* HfSnO4 (Cmmm): HSE06 hybrid DFT unit cell dimension a 6.760 Å, b 6.809 Å, lattice parameter c 3.190 Å, calculated density 8.169 g/cm^3, average nearest-neighbour interatomic distance 2.067 Å
* BaAuF5 (P-1): DFT (PBEsol) heat of formation -2.27 eV per atom
* WInO4 (P-3m1): DFT (PBEsol) (remark: doubtful) orientationally averaged effective hole mass (harmonic average) 2.560 m_0
* ScAl2Ga2N5 (I-4m2), -1% biaxial strain in the (001) plane: MACE-MPA-0+D3(BJ) (machine-learned potential) energy difference ΔE with respect to the unstrained lattice 1.451 meV atom⁻¹, average in-plane normal stress (+ tensile, − compressive) -2.055 GPa
* C6H16Al2Cl4N2 (P-1), at 0.5 GPa: r²SCAN+D3(BJ) min. optical phonon freq. at Γ (imag. as negative) 49.18 1/cm
* CdMg2ZnTe4 (Pmm2): MS1 CBM effective mass 0.15 m_0
* BaAg2Si (R3m), constrained to the BaCu2Si lattice: HSE06 hybrid DFT calculated bandgap energy 0.00 eV
* PtZrSe3Te (Pm): HSE06 hybrid DFT (remark: doubtful) calculated bandgap energy 0.31 eV
* LaFe2Sn (P6_3/mmc), constrained to the LaFe2Ge lattice: r2SCAN meta-GGA magnetic moment per atom 1.11 μB per atom
* Ti2Cu2GeSiSb2 (P-4m2): PBEsol+DMFT maximum dynamically screened moment of a d shell in the paramagnetic state 0.057 μB, instantaneous d-shell moment (maximum over sites) 1.638 μB, quasiparticle mass enhancement 1/Z 1.097
* CsUCuSe3 (Cmcm), (100) biaxial strain, ε = +1.5%: SOGGA11 density of electronic states g(E) within roughly 0.4 eV on either side of the Fermi level 0.879 states/eV per atom, electron spin polarization in an energy window around EF 97.64 %, maximum spin magnetic moment on a single atom 2.031 μB
* CaGaAlSe2TeS (P1): evGW@r²SCAN calculated minimum direct band gap 3.857 eV
* Hf2NbSb (P4/mmm): HSE06 hybrid DFT density of electronic states g(E) within roughly 0.2 eV on either side of the Fermi level 0.438 states/eV per atom, ⟨vF⟩ 5.940 10⁵ m/s
* NbIrCo2 (Amm2), -1% uniaxial strain along [010]: mBEEF density of electronic states g(E) within roughly 0.2 eV on either side of the Fermi level 0.718 states/eV per atom
* In5SbSe9 (P31m): r²SCAN+D3(BJ) orientationally averaged effective hole mass (harmonic average) 0.862 m_0
* low-temperature monoclinic barium bismuthate (P2_1/c), [010]–[100] shear strain: +1.2%: DFT (PBEsol) average nearest-neighbour interatomic distance 2.259 Å, shortest O–neighbor distance in the first coordination shell 2.133 Å, d_max from O to its first coordination shell 2.300 Å